Crystal & System & Functional & Remark & Result \\
\hline
hydroxylated monoclinic HfO2(001), with 7.6 bridging OH per nm² & Hf atom (in C4H12HfN2; bonded to 2 N, and to 3 O of the surface) of the adsorbed product of the step O-H* + O-Hf(NMe2)3* → (O)2Hf(NMe2)2* + HNMe2 (earlier: Hf(NMe2)4 binds at O-H and loses NMe2 as HNMe2), coverage 0.95 per nm² & r2SCAN on r2SCAN+rVV10 geometries & the product may have lower forms & Bader charge of Hf (ground state) 2.47 e; Bader charge of Hf (with the core hole, counting its charge) 2.55 e; adsorbate's gain of Bader electrons with the core hole (which overstates the charge transfer) 0.48 \\
(101)-oriented α-cristobalite SiO2 with 4.9 single surface silanol groups per square nanometer & etch step (*CH2)Si(CH3)3 + HCl(g) → *CH3 + SiCl(CH3)3(g) (HCl breaking the last Si-C back bond), 1.63 nm² surface cell & transition-state theory on HSE06-D3(BJ)//r2SCAN+rVV10 with a CCSD(T) cluster correction & r2SCAN+rVV10 missed its lab check on barriers & log10 of the rate of crossing the barrier in s⁻¹ (from the gas at 1 Torr, per free site, 25 °C) -14.6; log10 of the rate of crossing the barrier in s⁻¹ (from the gas at 1 Torr, per free site, 250 °C) -7.4; log10 of the rate of crossing the barrier in s⁻¹ (from the gas at 1 Torr, per free site, 600 °C) -3.6; log10 of the rate constant of crossing the barrier in s⁻¹ (from the adsorbed state, 25 °C) -9.0; log10 of the rate constant of crossing the barrier in s⁻¹ (from the adsorbed state, 250 °C) 0.2; log10 of the rate constant of crossing the barrier in s⁻¹ (from the adsorbed state, 600 °C) 5.0 \\